First-principles data

1. the gas-phase dissociative electron attachment e⁻ + WOS2 → WS2 + O⁻: CCSD(T)//ωB97X-D3(BJ) (remark: not checked against measurements; some of this molecule's thresholds have a large triples correction; a ground state's spin is unsure) 0 K thermochemical threshold energy 5.19 eV
2. amorphous GaZnO_x (Ga/Zn = 1/5), O atom (of a hydroxyl; neighbours Zn at 1.94 Å (which has 4 O), Zn at 2.08 Å (4 O), Zn at 2.12 Å (4 O); H at 0.967 Å; 0.97 Å from the defect) at interstitial H (charge +1; as a hydroxyl; nearest metals Zn at 2.4 Å, Zn at 2.6 Å, Zn at 2.6 Å, Zn at 2.6 Å and Zn at 2.7 Å): LAK ΔSCF on r2SCAN geometries (remark: a learned potential made the glass; without the cell's charged background, about 0.2 eV higher per unit of positive charge) O 1s XPS binding energy shift vs. the mean over O atoms in the defect-free film 2.00 eV